Calculated properties

a-HfO2 slab with 6.7 surface OH per nm², dimethylbis(methylcyclopentadienyl)hafnium adsorbed on a full inhibitor layer of butanethiol (bound by BuSH + OH* → C4H9S* + H2O; 3.3 per nm²), supercell area of 1.19 nm² by optB88-vdW//r2SCAN+rVV10 (remark: not checked against measurements; one patch of a glass that a learned potential made) -> molecular adsorption energy (negative if bound) -1.09 eV
bare TiN(100), butanal adsorbed, 1.16 nm² cell by RPBE//r2SCAN+rVV10 (remark: not checked against measurements) -> molecular adsorption energy (negative if bound) -0.15 eV
Si(100)-2×1:Cl, with a single Cl on every dimer atom, Ge2H6 adsorbed, supercell area of 1.18 nm² by ωB97M-V//r2SCAN+rVV10 (remark: not checked against measurements) -> molecular adsorption energy (negative if bound) -0.29 eV
pristine W(110), pentanenitrile adsorbed, supercell area of 1.13 nm² by optB88-vdW//r2SCAN+rVV10 (remark: not checked against measurements) -> molecular adsorption energy (negative if bound) -3.53 eV
bare Ru(0001), bis(ethylcyclopentadienyl)ruthenium adsorbed on a full inhibitor layer of benzotriazole (bound by benzotriazole → C6H5N3*; 1.9 per nm²), less one molecule per cell,, 1.57 nm² cell by r2SCAN+rVV10 (remark: not checked against measurements) -> molecular adsorption energy (negative if bound) -1.41 eV
pristine Ir(111), aniline adsorbed, supercell area of 1.02 nm² by rev-vdW-DF2//r2SCAN+rVV10 (remark: this method missed its lab check on desorption) -> molecular adsorption energy (negative if bound) -2.41 eV
a-Si3N4 slab terminated by NH2 (4.3 nm⁻²) and NH (4.3 nm⁻²), bis(cyclopentadienyl)ruthenium adsorbed on a full inhibitor layer of butanal (bound by butanal → C4H8O*; 0.9 per nm²), supercell area of 1.16 nm² by HSE06-D3(BJ)//r2SCAN+rVV10 (remark: not checked against measurements; one patch of a glass that a learned potential made; the slab has a lower form) -> molecular adsorption energy (negative if bound) -0.99 eV
a-SiO2 slab with 4.1 surface OH per nm², tetrakis(tert-butoxo)hafnium adsorbed on a full inhibitor layer of (dimethylamino)trimethylsilane (bound by SiMe3(NMe2) + H* → SiC3H9* + C2H7N; 2.8 per nm²), supercell area of 1.45 nm² by r2SCAN+rVV10 (remark: not checked against measurements; one patch of a glass that a learned potential made; the slab has a lower form) -> molecular adsorption energy (negative if bound) -0.82 eV
pristine Mo(110), MoCl5 adsorbed on a full inhibitor layer of CF3COOH (bound by CF3COOH → C2OF3* + O* + ½ H2; 3.9 per nm²), supercell area of 1.54 nm² by rev-vdW-DF2//r2SCAN+rVV10 (remark: not checked against measurements) -> molecular adsorption energy (negative if bound) -0.56 eV
amorphous Ta2O5 with 4.7 OH per nm², trimethoxy(propyl)silane adsorbed, 1.27 nm² cell by r2SCAN+rVV10 (remark: not checked against measurements; one patch of a glass that a learned potential made; the slab has a lower form) -> molecular adsorption energy (negative if bound) -1.62 eV
a-TiO2 slab with 4.1 surface OH per nm², tetrakis(dimethylamido)hafnium adsorbed on a full inhibitor layer of trimethoxy(propyl)silane (bound by Si(nPr)(OMe)3 + H* → SiC5H13O2* + CH4O; 2.0 per nm²), less one molecule per cell,, supercell area of 1.46 nm² by rev-vdW-DF2//r2SCAN+rVV10 (remark: not checked against measurements; one patch of a glass that a learned potential made) -> molecular adsorption energy (negative if bound) -0.87 eV
bare Cu(111), methoxo(methyl)bis(methylcyclopentadienyl)hafnium adsorbed on a full inhibitor layer of butanethiol (bound by BuSH → C4H9S* + ½ H2; 6.1 per nm²), 1.48 nm² cell by rev-vdW-DF2//r2SCAN+rVV10 (remark: not checked against measurements) -> molecular adsorption energy (negative if bound) -0.50 eV
amorphous Al2O3 with 7.2 OH per nm², MoCl5 adsorbed, 1.11 nm² cell by HSE06-D3(BJ)//r2SCAN+rVV10 (remark: not checked against measurements; includes a rearrangement of the surface; one patch of a glass that a learned potential made; the reference surface relaxed to a lower form; the slab has a lower form) -> molecular adsorption energy (negative if bound) -2.37 eV
pristine Pt(111), MoCl5 adsorbed on a full inhibitor layer of aniline (bound by aniline → aniline*; 1.8 per nm²), supercell area of 1.67 nm² by rev-vdW-DF2//r2SCAN+rVV10 (remark: not checked against measurements) -> molecular adsorption energy (negative if bound) -2.00 eV